Calculated properties

r2SCAN predicts that Cu$_{2}$CdSnS$_{2}$TeSe (space group P1, No. 1) has a mean distance from Te to its 4 nearest neighbours of 2.680 Å. BEEF-vdW predicts that YO$_{2}$ (space group C2/m, No. 12) (using the LaO$_{2}$ cell parameters) has a calculated smallest direct gap of 3.263 eV.